First-principles data

* UTe4Cl6 (C2/m): r2SCAN+rVV10 saturation magnetisation μ_0M_s 0.061 T, Fermi-level spin polarization 64 %
* Fe3Rh4 (I4/mmm): r2SCAN saturation magnetisation μ_0M_s 1.69 T, Fermi-level spin polarization -46 %
* Pd2Co (Pnma, No. 62): r2SCAN saturation magnetisation μ_0M_s 0.78 T, Fermi-level spin polarization -54 %
* Fe5Rh (C2/m): r2SCAN saturation magnetisation μ_0M_s 2.33 T, Fermi-level spin polarization -46 %